Calculated properties

YCu4 (space group I4/mmm, #139) was studied in HSE06 hybrid DFT, where its D(E) averaged from about 0.4 eV below to about 0.4 eV above E_F equals 0.360 states/eV per atom.
Within HSE06 hybrid DFT, the (001) surface of FeAl (space group Imma) (4.1 Å film) (remark: doubtful: the cells may be in different spin or electronic states, so their differences needn't come from the stated change) is found to have an electron work function of 4.19 eV.
Within PBEsol+DMFT, the (110) MnCo2Ga8 surface (space group Cmmm, #65) (thickness t = 6.4 Å) is found to have a maximum long-time d-shell magnetic moment in the paramagnetic phase of 2.128 μ_B and a maximum short-time (τ = 0) d-shell moment of 2.651 μ_B.
Sb-site Bi in AuSb (space group Pnma, #62) (1 out of 16) was studied in DFT-LDA (remark: doubtful: it includes the strain energy of another functional's geometry), where its substitution energy equals 0.03 eV.
Within WC, a neutral Pb vacancy defect in Pb2SnSe2Te (space group P-3m1, #164) (24-atom simulation cell) is found to have a theoretical energy gap between occupied and unoccupied states of 0.132 eV.
Pb-site Sn in Na2Pb2S3 (space group P-1, #2) (1 out of 10) was studied in PET-MAD-S 1.6 (machine-learned potential), where its substitution energy equals 0.47 eV.
Within HSE06 hybrid DFT, the (11-20) CeGa2 surface (space group P6/mmm, #191) (thickness t = 6.3 Å) (remark: doubtful: it includes the strain energy of another functional's geometry) is found to have a specific surface energy of 1.16 J m-2.
Cs2GeSeTe (space group P21/m) was studied in GGA-PBEsol, where its theoretical band gap E_g equals 0.75 eV.
Cu-site P in delafossite copper gallium oxide (P doping level: 14.3%) was studied in r2SCAN meta-GGA, where its a equals 2.955 angstrom, its length of lattice vector c equals 17.33 angstrom, its mean distance between the dopant and its 2 nearest neighbours equals 1.952 angstrom and its volume change per atom equals 0.320 %.
Within r2SCAN+SOC, a neutral Pd vacancy defect (site 5 of 5) in MoPd12Au3 (space group P4/mmm, #123) (32-atom simulation cell) is found to have a D(E) averaged from about 0.4 eV below to about 0.4 eV above E_F of 1.028 states/eV per atom.
Within GGA-PBEsol, O-site As (next to 4 La) in La2NbO5 (space group I4/m, #87) (1 out of 20) is found to have a mean distance between the dopant and its 4 nearest neighbours of 2.763 angstrom and a volume change per atom of 3.751 %.
cesium hexachloroantimonate(V) (CsSbCl6) (space group R-3, #148) was studied in N12-SX (remark: doubtful), where its theoretical maximum gap around the Fermi energy equals 3.413 eV.
A neutral C vacancy in TiCrAlC (space group P-6m2) (32-atom cell) was studied in HSE06 hybrid DFT, where its D(E) averaged from about 0.4 eV below to about 0.4 eV above E_F equals 0.259 states/eV per atom, its electron spin polarization in an energy window around E_F equals -8.07 %, its total spin moment per cell equals 17.33 μ_B and its largest atomic spin magnetic moment equals 2.584 μ_B.
Fe3Al2Ge (space group P6_3/mmc, #194) was studied in GGA-PBEsol, where its total magnetic moment per atom equals 0.72 Bohr magnetons per atom.
Sr4CaAl9 (space group R-3m, #166) was studied in BLYP, where its D(E) averaged from about 0.4 eV below to about 0.4 eV above E_F equals 0.452 states/eV per atom.
the (001) YMoN3 surface (space group C2/c, #15) (thickness t = 11.5 Å) was studied in r2SCAN meta-GGA, where its specific surface energy equals 1.58 J m-2.